{"formula": "L21 TiNi₂In", "case": "(001)-plane biaxial strain: +1.5%, cell clamped out of plane", "xc": "MACE-MPA-0 (machine-learned potential)", "ΔE vs. the undeformed cell [meV/atom]": 5.422, "average in-plane stress (σ_xx + σ_yy)/2 (tensile > 0) [GPa]": 3.886}
{"formula": "O3-NaScO₂", "sg": "R-3m", "case": "(0001) plane strained biaxially by +4.5%", "xc": "PET-OMat-S (machine-learned potential)", "ΔE vs. the undeformed cell [meV/atom]": 42.99, "average in-plane stress (σ_xx + σ_yy)/2 (tensile > 0) [GPa]": 11.83}